Computed values

| formula | symmetry | method | formation energy [eV/atom] |
|---|---|---|---|
| CrTiN2 | Cm | MACE-MPA-0 (machine-learned potential) | -1.00 |